First-principles data

Nb4Co4Ga2BiSb (I-4, No. 82) by DFT-LDA (remark: doubtful: it includes the strain energy of another functional's geometry) => Nb2Co2GaSb–Nb2Co2GaBi mixing energy (I-42d endmembers as reference) 1.754 meV/atom